Computed values

Task: estimate the PET-OMat-S (machine-learned potential) result for tetragonal Hg<sub>5</sub>S<sub>4</sub>Se [I-4m2].
Answer: lowest ω<sub>opt</sub>(Γ) (< 0 if imaginary) 22.53 cm-1

Task: estimate the PBEsol result for orthorhombic YSc<sub>6</sub>AlN<sub>8</sub> [Pmm2] (remark: doubtful: it includes the strain energy of another functional's geometry).
Answer: formation energy per atom -2.13 eV/atom

Q: What does MACE-MPA-0 (machine-learned potential) give for trigonal V<sub>5</sub>NbC<sub>3</sub>N<sub>3</sub> [P3m1]?
A: The formation energy per atom is -0.75 eV/atom.

Task: estimate the PBE result for TaMo [Cmmm] (+2.25% biaxial strain in the (100) plane).
Answer: a-axis length 3.178 Å, b-axis lattice constant 4.766 Å, lattice constant c 4.583 Å, D<sub>calc</sub> 13.25 g/cm^3, mean nearest-neighbour distance 2.788 Å and shortest bond length from Mo to its first coordination sphere 2.788 Å